Crystal  System  Functional  Remark  Forward barrier E_a,fwd, referenced to the adsorbed reactant [eV]
reaction Ru(Me-amd)2(CO)* → Ru(Me-amd)(CO)* + Me-amd* on Ru(10-11)  Me-amd: N,N'-dimethylacetamidinate  optB88-vdW//rev-vdW-DF2  the same calculation in rev-vdW-DF2 missed its lab check  0.55